Simulation summary

Q: What does r2SCAN+rVV10 give for the band of the O-H stretch of hydrogen-bonded OH bonded to Si (the higher in wavenumber of 2 such; one mode per cell) at the reacting site before the step O-H* + Hf(NEtMe)4 → O-Hf(NEtMe)3* + HNEtMe on amorphous SiO2 surface with 4.1 OH groups per nm² (cell area 1.5 nm²) (remark: one small patch, and a learned potential made the glass)?
A: The mean bond distance of the stretching bonds is 0.972 Å, the interatomic force constant along the bond axis, from the Cartesian Hessian is 44.4 eV/Å² and the d_HB(H···O) is 1.90 Å.

Q: What does r2SCAN+rVV10 give for the band of the Si-O stretch of O bonded to Hf and Si (mixed with the Hf-O stretch of O bonded to Hf and Si; one mode per cell) at the reacting site after the step O-H* + HfCl4 → O-HfCl3* + HCl on Si(100)-(2×1) surface made up of H–Si–Si–OH dimers with all OH groups on one side of the row (cell area 1.2 nm²) (remark: the product may have lower forms)?
A: The mean bond distance of the stretching bonds is 1.650 Å, the interatomic force constant along the bond axis, from the Cartesian Hessian is 22.3 eV/Å² and the band composition (share of the assigned motion) is 58 %.

Task: estimate the r2SCAN+rVV10 result for the band of the Si-H stretch of SiH bonded to three N (9 modes per cell) on β-Si3N4(0001) with 6.0 Si-H and 6.0 NH per nm² (cell area 1.5 nm²).
Answer: mean bond distance of the stretching bonds 1.479 Å and interatomic force constant along the bond axis, from the Cartesian Hessian 16.2 eV/Å²